First-principles data

SrH2SnO2BrCl in Cm; DFT-HSE06; computed bandgap 3.68 eV
Sr6S5Se in C2/m, +2.25% equibiaxial strain in (001); DFT-HSE06; unit-cell parameter a 7.609 angstrom; b lattice parameter 13.18 angstrom; lattice parameter c 7.346 angstrom; volumetric mass density 3.675 g/cm³; mean nearest-neighbour (NN) spacing 3.035 angstrom; shortest center-to-vertex distance in the Se coordination polyhedron 3.111 angstrom
In3Ga4As7 in R3m; HISS; computed bandgap 0.84 eV
VTaGe4 in C2/m, at 5 GPa; DFT-r2SCAN; DOS near E_F (about ±0.2 eV) 0.322 states/eV per atom
NiAs-type ScTe, uniaxial [1-100] strain of -1%; DFT-PBEsol; DOS near E_F (about ±0.2 eV) 0.801 states/eV per atom; mean Fermi speed 3.150 10⁵ m/s
MgGa2Se2Te2 in C2, +2% biaxial strain in the (100) plane; DFT-r2SCAN; volume per atom 29.7 Å³ per atom
Sn2Sb2Te3Se2 in Cm; BEEF-vdW (remark: doubtful: the cell and its end members may not have kept one structure); energy relative to the composition-weighted average of Sn2Sb2Se5 and Sn2Sb2Te5 in their Cm forms 18.43 meV per atom
Ba3SiO5 in P-43m; r2SCAN+D4; static relative permittivity 14.5